Simulation summary

crystal & symmetry & expt. & method & remark & energy of formation [eV/atom] \\
\hline
GaHgSe & P-6m2, No. 187 & - & r²SCAN & - & -0.38 \\
Mn3Ni6PdPt2 & C2/m, No. 12 & - & r2SCAN+rVV10 & - & -0.32 \\
Cu2LaPt2 & P4/mmm, No. 123 & - & vdW-DF3-opt2 & - & -0.59 \\
CsInBr3 & Imm2 & - & r2SCAN+rVV10 & doubtful: it includes the strain energy of another functional's geometry & -1.57 \\
ScZnGaSi & Pmmm & - & SCAN & doubtful: it includes the strain energy of another functional's geometry & -0.42 \\
MoNi2 & P6/mmm, No. 191 & - & LDA & - & -0.10 \\
Ag2CdGeS2Te2 & Fmm2, No. 42 & - & BEEF-vdW & - & -0.24 \\
Co3Cr2MoPt3Ta3 & P-1, No. 2 & - & PET-OMat-S (machine-learned potential) & - & -0.27 \\
InNi6Ta & P4/mmm, No. 123 & - & HSE06 & - & -0.22 \\
Cu2InSScSe3 & P1, No. 1 & - & GGA-PBEsol & - & -0.71 \\
RhPtZnIn & Pmmm & - & r²SCAN & - & -0.53 \\
Ga2LaSr & Amm2, No. 38 & - & optB88-vdW & doubtful: it includes the strain energy of another functional's geometry & -0.52 \\
Ni2Si & P-62m & Ni2Si (anti-PbCl2 type, low-temperature form, Pnma): formation enthalpy = -132 kJ/mol, or -0.455 eV/atom (298 K) & r²SCAN & - & -0.53 \\
C3HfTi2 & P3m1, No. 156 & - & RPA@r2SCAN & - & -0.20 \\
Zr3S5Te & P3m1 & - & r2SCAN+D3(BJ)-ATM & - & -1.73 \\
AgAsCO & P21/m, No. 11 & - & TM & doubtful: it includes the strain energy of another functional's geometry & 0.03 \\
Ag4CaSb2 & R-3m & - & PET-OMat-S (machine-learned potential) & - & -0.28 \\
Cl6Na2PbSn & R3, No. 146 & - & r²SCAN & - & -1.58 \\
TiCu3 & P63/mmc & - & GGA-PBEsol & - & -0.03 \\
BiSSc & P4/nmm, No. 129 & - & LDA & - & -1.07 \\
GeV5 & Cmmm, No. 65 & - & TPSS & doubtful: it includes the strain energy of another functional's geometry & -0.22 \\
AgMgPdZr & F-43m, No. 216 & - & LDA & - & -0.45 \\
BiCaHMg & P4/nmm, No. 129 & - & LDA & doubtful: it includes the strain energy of another functional's geometry & -0.62 \\
AsTa3 & Pm-3n, No. 223 & - & r²SCAN & - & -0.21 \\